DFT results

[HSE06] trigonal In2ZrCl6 (P-3m1, No. 164), cell parameters taken from In2TiCl6: calculated smallest direct gap = 3.699 eV
[r2SCAN] orthorhombic IrAsTe (Pca21, No. 29), uniaxially strained by -1.5% along [010]: calculated smallest direct gap = 1.462 eV
[HSE06] cubic Sc2GeO4 (Fd-3m, No. 227), under 16 GPa pressure: calculated smallest direct gap = 3.277 eV
[CAM-B3LYP] orthorhombic In3GaP2Bi2 (Amm2, No. 38): calculated smallest direct gap = 0.944 eV
[MN12-SX] C5H3Cl2HgI2N (C2/c): calculated smallest direct gap = 3.433 eV
[WC] tetragonal ordered Ge0.875Si0.125 (P-4m2, No. 115) (remark: doubtful: the gap is so narrow that the bands may be crossed or inverted): calculated smallest direct gap = 0.276 eV
[HSE06] MgPb4S5 (R-3m): calculated smallest direct gap = 1.067 eV
[HSE06] monoclinic In2AlPAs2 (Pm, No. 6): calculated smallest direct gap = 1.242 eV, median energy of the optical transitions = 4.703 eV
[HSE06] tetragonal AuBiOSe (P4/nmm, No. 129), cell parameters taken from AgBiOSe: calculated smallest direct gap = 0.875 eV
[HSE06] monoclinic Cu2HgGeSeTe3 (Cm, No. 8) (remark: doubtful): calculated smallest direct gap = 0.386 eV
[B3PW91] TlC4O2F2 (P-1), +1.5% uniaxial strain along [010]: calculated smallest direct gap = 4.469 eV
[DD-RSH-CAM] Cu3AgNb4O12 (P1), at 2.5 GPa: calculated smallest direct gap = 2.538 eV
[HSE06] In3Ga4AlAs8 (Pm), +2% biaxial strain in the (010) plane, other dimensions held: calculated smallest direct gap = 0.404 eV
[HSE06] tetragonal Ba2OsN2 (I4/mmm, No. 139): calculated smallest direct gap = 1.039 eV
[HSE06@PBE] orthorhombic LaYAl2O6 (Imm2, No. 44), under 12 GPa pressure: calculated smallest direct gap = 5.966 eV
[HSE06] trigonal La3LuSc2O9 (P3m1, No. 156): calculated smallest direct gap = 4.464 eV